| crystal | system | functional | remark | IR band intensity per simulation cell (electric field along the surface normal) [km/mol] |
|---|---|---|---|---|
| a-SiO2 surface at a coverage of 4.1 OH/nm² | band of the symmetric C-H stretch of CH2 bonded to C and Si (one mode per cell) at the reacting site after the step O-H* + O-Si(nPr)Cl2* → (O)2Si(nPr)Cl* + HCl (earlier: Si(nPr)Cl3 binds at O-H and loses Cl as HCl), 1.5 nm² cell | PBEsol | not checked against measurements; one small patch, and a learned potential made the glass; the product may have lower forms | 0.0 |